Calculations on monoclinic HfO$_2$, space group P21/c, with Ce substituted on 9.38% of the cation sublattice (fully relaxed Hf$_{29}$Ce$_3$O$_{64}$ supercell, one special quasi-random structure) with r2SCAN+rVV10 yield a density of 9.796 g/cm³ and an effective polar phonon frequency of 333 cm-1.
With r2SCAN+rVV10, we obtain for wurtzite Al0.75Sc0.25N with La on 12.5% of the cation sites (stress-free, one quasi-random Al30Sc12La6N48 cell) a density of 4.002 g/cm³, an effective polar phonon frequency (perpendicular to c) of 515 cm-1 and an effective polar phonon frequency (along c) of 431 cm-1.
With PBEsol, we obtain for Si randomly substituted for Co in CoSi in #198 (defect-to-lattice-site ratio 12.0:100, corresponding to 24% of the cobalt positions) (remark: the lattice partly rebuilt itself on relaxing; a cell changed shape, which a film might not allow; not fully relaxed) a density of 5.54 g/cm³ and a volume change from the perfect crystal with as many sites (uncertain by 0.5 points or more) of 13.2 %.
With r2SCAN+rVV10, we obtain for polar orthorhombic (Pca21) Hf0.5Zr0.5O2 with Al on 6.25% of the cation sites and compensating vacancies on 1.56% of the O sites ((111) film at +2% biaxial strain, one quasi-random Hf15Zr15Al2O63 cell) a density of 7.841 g/cm³ and an effective polar phonon frequency of 282 cm-1.
With PBEsol, we obtain for Al randomly substituted for W in W in #229 (c = 6.0/100 per lattice site) a density of 18.7 g/cm³ and a volume change from the perfect crystal with as many sites (uncertain by 0.5 points or more) of -0.5 %.
Calculations on monoclinic (P21/c) Hf0.5Zr0.5O2 with Be on 3.12% of the cation sites and compensating vacancies on 1.56% of the O sites (clamped to the polar phase's (111) plane at +2% biaxial strain, in its own lowest orientation, one quasi-random Zr16Hf15BeO63 cell) with r2SCAN+rVV10 yield a density of 7.970 g/cm³ and an effective polar phonon frequency of 338 cm-1.
Calculations on 6.25 cat.% Gd + 3.12 cat.% Ce co-doped tetragonal Hf$_{0.5}$Zr$_{0.5}$O$_2$ (P42/nmc) with compensating O vacancies on 1.56% of O sites (fully relaxed Zr$_{15}$Hf$_{14}$Gd$_2$CeO$_{63}$ supercell, one special quasi-random structure) with r2SCAN+rVV10 yield a density of 8.181 g/cm³ and an effective polar phonon frequency of 206 cm-1.
Calculations on Ce-substituted Pca2₁ ZrO$_2$, 6.25% of cation sites ((001) film, in-plane biaxial strain -3%, a single quasi-random Zr$_{30}$Ce$_2$O$_{64}$ configuration) with r2SCAN+rVV10 yield a density of 6.345 g/cm³ and an effective polar phonon frequency of 320 cm-1.
With r2SCAN+rVV10, we obtain for strontium-doped tetragonal Hf$_{0.25}$Zr$_{0.75}$O$_2$ (space group P42/nmc) with Sr on 3.12% of its cation sites and compensating vacancies on 1.56% of its O sites (fully relaxed Zr$_{24}$Hf$_7$SrO$_{63}$ supercell, one special quasi-random structure) (remark: the tetragonal cell is distorted, and is tetragonal only on average) a density of 6.989 g/cm³ and an effective polar phonon frequency of 234 cm-1.
With r2SCAN+rVV10, we obtain for amorphous SiBCN with 8% H (remark: the glass is a bond-switching model) a density of 2.40 g/cm³.
With PBEsol, we obtain for chemical (antisite) disorder in W$_5$Si$_3$ in #140 (degree of long-range order η = 0.76, 1 for perfect order, 0 for a random alloy) a density of 14.4 g/cm³ and a volume change from the perfect crystal with as many sites (uncertain by 0.5 points or more) of 2.3 %.
Calculations on Zn-substituted polar orthorhombic ZrO$_2$ with Zn on 3.12% of cation sites and 1.56% of the O sites vacant to compensate it ((111) film, in-plane biaxial strain +2%, a single quasi-random Zr$_{31}$ZnO$_{63}$ configuration) with r2SCAN+rVV10 yield a density of 5.834 g/cm³ and an effective polar phonon frequency of 278 cm-1.
Calculations on polar orthorhombic (Pca21) HfO2 with Lu on 6.25% of the cation sites and Nb on 6.25% of the cation sites (stress-free, one quasi-random Hf28Lu2Nb2O64 cell) with r2SCAN+rVV10 yield a density of 10.254 g/cm³ and an effective polar phonon frequency of 307 cm-1.
Calculations on solid Rh2(cod)2Cl2 (P21/c molecular crystal with 4 formula units in the primitive unit cell) with rev-vdW-DF2 yield a density of 2.030 g/cm³ and a lattice constant along the unique axis of 25.164 Å.
With r2SCAN+rVV10, we obtain for N-substituted t-phase HfO$_2$ (space group P42/nmc), 3.12% of anion sites N, 1.56% of O sites vacant for charge compensation (constrained to polar-phase (111) (ε$_{biaxial}$ = 0%), own most stable orientation, Hf$_{32}$O$_{61}$N$_2$ per cell) (remark: the tetragonal cell is distorted, and is tetragonal only on average) a density of 10.491 g/cm³ and an effective polar phonon frequency of 216 cm-1.
Calculations on P21/c-phase ZrO$_2$ doped with tin (3.12% of cations) and containing uncompensated oxygen vacancies (3.12% of oxygen sites) (fully relaxed Zr$_{31}$SnO$_{62}$ supercell, one special quasi-random structure) with r2SCAN+rVV10 yield a density of 5.821 g/cm³ and an effective polar phonon frequency of 349 cm-1.
Calculations on 6.25 cat.% Al + 6.25 cat.% Y co-doped tetragonal HfO$_2$ (P42/nmc) with compensating O vacancies on 3.12% of O sites (fully relaxed Hf$_{28}$Al$_2$Y$_2$O$_{62}$ supercell, one special quasi-random structure) with r2SCAN+rVV10 (remark: the tetragonal cell is distorted, and is tetragonal only on average) yield a density of 9.752 g/cm³ and an effective polar phonon frequency of 263 cm-1.
Calculations on wurtzite AlN with Zn on 25% of the cation sites and Hf on 25% of the cation sites (stress-free, one quasi-random Al24Zn12Hf12N48 cell) with r2SCAN+rVV10 yield a density of 6.249 g/cm³, an effective polar phonon frequency (perpendicular to c) of 555 cm-1 and an effective polar phonon frequency (along c) of 397 cm-1.
Calculations on polar orthorhombic (Pca21) HfO2 with Sn on 6.25% of the cation sites ((001) film at -2% biaxial strain, one quasi-random Hf30Sn2O64 cell) with r2SCAN+rVV10 yield a density of 10.655 g/cm³ and an effective polar phonon frequency of 331 cm-1.
Calculations on vacancy-compensated Bi-doped ZrO$_2$ (monoclinic, P21/c) with 12.5% Bi on cation sites and 3.12% vacancies on O sites (fully relaxed Zr$_{28}$Bi$_4$O$_{62}$ supercell, one special quasi-random structure) with r2SCAN+rVV10 (remark: the monoclinic phase is strongly distorted) yield a density of 6.252 g/cm³ and an effective polar phonon frequency of 317 cm-1.
Calculations on monoclinic (P21/c) ZrO2 with Ga on 12.5% of the cation sites and Ta on 12.5% of the cation sites (stress-free, one quasi-random Zr24Ga4Ta4O64 cell) with r2SCAN+rVV10 yield a density of 6.395 g/cm³ and an effective polar phonon frequency of 337 cm-1.
With rev-vdW-DF2, we obtain for solid Ti(C8H14NO2)2(OiPr)2 (C8H14NO2 has SMILES CCN(CC)C(=O)C=C(C)[O-]) (hypothetical molecular crystal, P21/c, primitive cell containing 4 f.u., structure prototype: the Zr analog) a density of 1.262 g/cm³ and a lattice constant along the unique axis of 15.765 Å.
Calculations on tetragonal (P42/nmc) ZrO2 with Ca on 3.12% of the cation sites and compensating vacancies on 1.56% of the O sites (clamped to the polar phase's (001) plane at +1% biaxial strain, in its own lowest orientation, one quasi-random Zr31CaO63 cell) with r2SCAN+rVV10 yield a density of 5.832 g/cm³ and an effective polar phonon frequency of 176 cm-1.
With r2SCAN+rVV10, we obtain for Y,Gd-codoped m-HfO$_2$ (P21/c), 6.25% Y and 6.25% Gd per cation site, compensating V_O on 3.12% of O sites (fully relaxed Hf$_{28}$Y$_2$Gd$_2$O$_{62}$ supercell, one special quasi-random structure) a density of 9.600 g/cm³ and an effective polar phonon frequency of 334 cm-1.